DFT results

Within LDA, ScGa2AlN4 (I-4) is found to have a m_e* of 0.41 m₀.
La2ZnO4 (I4/mmm) was studied in HSE06, where its E_f equals -2.9 eV atom⁻¹.
Ag2CdSnSe4 (I-42m) was studied in PET-OMat-S (machine-learned potential), where its cell volume per atom equals 29 Å³/atom.
As measured, SiO2 (P3221) has an electronic permittivity of 2.4 (α-quartz), a refractive index of 1.544 (quartz, at 589 nm, birefringent) and a size of the birefringence of 0.00911 (quartz, single crystal, at 589 nm). Within LDA, α-quartz silica is found to have a lowest q = 0 optical phonon frequency ν_opt (minus sign if imaginary) of 127.5 cm^-1, a direction-averaged optical dielectric constant of 2.536, a zero-frequency electronic refractive index (directional average) of 1.593 and a linear birefringence (e-ray index minus o-ray index) of 0.011.
Ga3Al2P2Sb3 (R3m) (+1% biaxial strain in the (0001) plane) was studied in HSE06, where its (0001) out-of-plane strain equals -0.446 %.
AgCr4NiS8 (F-43m) was studied in HSE06 (remark: doubtful), where its magnetic moment equals 0.6 μ_B/atom.
Within r2SCAN+rVV10+SOC, HgN2 (C2/m) is found to have a cell volume per atom of 22 Å³/atom.
Rb2SrCd2S4 (C2/m) (+2% biaxial strain in the (001) plane) was studied in r2SCAN, where its distance from rubidium to the furthest atom in its first coordination sphere equals 4.352 Å and its (001) out-of-plane strain equals -1.039 %.
Within LDA, Pb2CuO2F2 (I4/mmm) is found to have a density of states within about 0.2 eV of the Fermi energy of 0.136 states/eV per atom.
Within PBEsol, Ta4Ti2C3 (P31m) (remark: without LO-TO splitting) is found to have a maximum zone-center phonon frequency (no LO-TO splitting) of 693 cm^-1.
Ru5Ni (P-6m2) was studied in MACE-MPA-0 (machine-learned potential), where its E_f equals 0.1 eV atom⁻¹.
ScNaTe2 (P-3m1) was studied in LDA, where its harmonic average of the effective mass of holes over crystal directions equals 0.236 m₀.
ZnTeO4 (P2/c) (+2.4% biaxial strain in the (010) plane) was studied in HSE06, where its distance from oxygen to the furthest atom in its first coordination sphere equals 2.243 Å and its (010) out-of-plane strain equals -2.102 %.
Within BEEF-vdW, MgHfPd2 (Fm-3m) (remark: without LO-TO splitting) is found to have a maximum zone-center phonon frequency (no LO-TO splitting) of 250 cm^-1.
Within r2SCAN, Pd2AuCu (P4/mmm) is found to have a lowest q = 0 optical phonon frequency ν_opt (minus sign if imaginary) of 111.4 cm^-1.
Within r2SCAN, Zr6InSi (Pm-3) (remark: doubtful) is found to have a λ_ep of 1.105 and a mean free path l_e of conduction electrons at 300 K of 1.165 nm.